Computed values

When a surface Ru atom (bonded to 6 Al and 4 Ru, and to 2 C and Co of the adsorbate; 0.2 Å above the adsorbate-free surface's top heavy atom) beside intact adsorbed Co(CO)3(NO) on bare RuAl (110) substrate (adsorption density 1.00 nm⁻²) is calculated with r2SCAN on r2SCAN+rVV10 geometries (remark: at best metastable, as a reacted form is lower), the atoms-in-molecules (AIM) charge on Ru in the ground state is -0.99 e and the QTAIM charge of Ru in the presence of the core hole, including the hole's charge is -1.00 e.

When F on O's site next to interstitial H in θ-Al2O3 (C2/m) (in its lowest form at each charge) is calculated with r2SCAN (remark: not checked against measurements), the lowest eigenvalue of the elastic dipole tensor in charge state 0 (positive for lattice expansion) is 2.7 eV, the median of the three elastic dipole tensor eigenvalues for the defect with charge 0 (positive when the crystal tends to expand) is 7.8 eV and the maximum eigenvalue of the elastic dipole tensor P$_{ij}$ for q = 0 (positive = expansive) is 11.8 eV.

When Si-F hydrolysis of SiH(SiH$_{3}$)$_{2}$-F by H2O (halogen-etched Si cluster model, aqueous) (in neat water with 3 additional explicit waters, associative route) is calculated with PBE0-D3(BJ)/SMD//B3LYP-D4 (remark: this method missed its lab check), the ΔG of the reactant complex vs. separated reactants (25 °C) is 19.9 kJ mol⁻¹, the free energy ΔG of the reaction intermediate referenced to infinitely separated reactants (adduct, 25 °C) is 63.2 kJ mol⁻¹ and the ΔG$_{PC}$ relative to isolated reactants (T = 25 °C) is 19.2 kJ mol⁻¹.

When the aqueous conversion of [Cu(C2H5O7P2)(H2O)4]⁻ (distorted square pyramidal, doublet, ligand bound by 1 phosphoryl O, protonated at alcohol O and phosphoryl O) to [Cu(C2H5O7P2)(H2O)3]⁻ (trigonal bipyramidal, doublet, ligand bound by 2 phosphoryl O, protonated at alcohol O and phosphoryl O) (balanced by liquid water; ligand, in any protonation state: 1-hydroxyethane-1,1-diphosphonate) is calculated with LC-ωPBE-D3(BJ)/SMD//B3LYP-D4 with no outer waters (remark: not checked against measurements), the standard Gibbs energy difference (products − reactants) at 25 °C is -16.8 kJ mol⁻¹.